When a sheet of PtSnV2Se8 [C2/m] (1 layer) is calculated with r2SCAN+D3(BJ), the calculated E_gap is 0.00 eV. When Pd4La3Ge4 [C2/m] is calculated with r2SCAN-L, the mean density of states in a window of roughly ±0.4 eV centred on E_F is 0.639 states/eV per atom. We ran HISS on a neutral Sn vacancy (V_Sn) (site 3 of 3) in Sn4GaMg3Sr2 [P-4m2] (30 atoms/cell) and found that its mean density of states in a window of roughly ±0.4 eV centred on E_F is 0.298 states/eV per atom. We ran DFT-LDA on substitutional Ni on the Al site (Ni_Al) (next to 10 Al) in Al11MnLa [P-1] (1 of 22 replaced) (remark: doubtful: it includes the strain energy of another functional's geometry) and found that its substitution energy is -1.54 eV. When a Cu2SrSi2(100) slab [I4/mmm] (film thickness 4.1 Å) is calculated with r2SCAN+D3(BJ)-ATM+SOC (remark: doubtful: it includes the strain energy of another functional's geometry), the surface energy σ is 1.27 J/m^2. When substitutional Cd on the Mg site (Cd_Mg) in Ni9ScMg2 [R-3m] (1 of 6 replaced) is calculated with DFT (PBEsol), the substitution energy is 0.54 eV. When a neutral Sc vacancy in Sc2MoGa5 [I4mm] (32-atom cell, from the pure elements) is calculated with PET-OMat-S (machine-learned potential), the ΔE_f is 1.80 eV. We ran DFT (PBEsol) on ZnNi14Ta [P4/mmm] and found that its a is 4.982 Å and its unit-cell parameter c is 7.033 Å.